When Ta replacing Hf in orthorhombic hafnium oxide (Pca21, #29) (total spin moment of 2 μB in the -1 charge state and 1 μB in the -2 charge state) is calculated with HSE06 hybrid DFT (remark: one charge is never the lowest (negative U); from an extrapolated curve; such values missed their lab check), the E_rel (q = -2, from the q = -1 geometry) is 2.09 eV and the Huang–Rhys factor in charge state -2, starting from the geometry of charge state -1 is 83.

When the H interstitial neighboring P replacing Si in beta-silicon nitride (total spin moment of 1 μB in the -1 charge state and 0 μB in the -2 charge state) is calculated with DD-r2SCAN (remark: it has rearranged away from the named sites; one charge is never the lowest (negative U); such values missed their lab check), the E_rel (q = -1, from the q = -2 geometry) is 1.34 eV, the Huang–Rhys factor in charge state -1, starting from the geometry of charge state -2 is 26, the energy of the effective phonon mode at charge -1, 1D configuration coordinate for the -1/-2 transition is 46 meV, the E_rel (q = -2, from the q = -1 geometry) is 1.26 eV, the Huang–Rhys factor in charge state -2, starting from the geometry of charge state -1 is 21 and the energy of the effective phonon mode at charge -2, 1D configuration coordinate for the -1/-2 transition is 53 meV.

We ran r2SCAN meta-GGA on Se replacing O in alpha-quartz silica (P3221, #154) (total spin moment of 1 μB in the +1 charge state and 0 μB in the 0 charge state) (remark: such values missed their lab check) and found that its E_rel (q = +1, from the q = 0 geometry) is 0.92 eV, its Huang–Rhys factor in charge state +1, starting from the geometry of charge state 0 is 18, its energy of the effective phonon mode at charge +1, 1D configuration coordinate for the +1/0 transition is 39 meV, its E_rel (q = 0, from the q = +1 geometry) is 0.98 eV, its Huang–Rhys factor in charge state 0, starting from the geometry of charge state +1 is 18 and its energy of the effective phonon mode at charge 0, 1D configuration coordinate for the +1/0 transition is 43 meV.

When Pt on Si's site next to interstitial H in diamond cubic Si (Fd-3m) (net spin 0 μB at charge +1 and 1 μB at charge 0) is calculated with HSE06 hybrid DFT (remark: such values missed their lab check), the E_rel (q = +1, from the q = 0 geometry) is 0.14 eV, the Huang–Rhys factor in charge state +1, starting from the geometry of charge state 0 is 9.1, the energy of the effective phonon mode at charge +1, 1D configuration coordinate for the +1/0 transition is 15 meV, the E_rel (q = 0, from the q = +1 geometry) is 0.18 eV, the Huang–Rhys factor in charge state 0, starting from the geometry of charge state +1 is 15 and the energy of the effective phonon mode at charge 0, 1D configuration coordinate for the +1/0 transition is 12 meV.